Calculated properties

formula & case & functional & remark & ΔE vs. bulk α phase (R-3c) + free H2O at 0 K [meV per cation] \\
\hline
free-standing (01-12)-cut membrane of corundum-structured Al2O3 (R-3c) comprising 8 cationic layers & Miller indices referred to a 4.8 × 4.8 × 13.0 Å cell, 3 H2O adsorbed per 24 Å² surface cell on each side & r²SCAN+rVV10 & not checked against measurements & -128.5 \\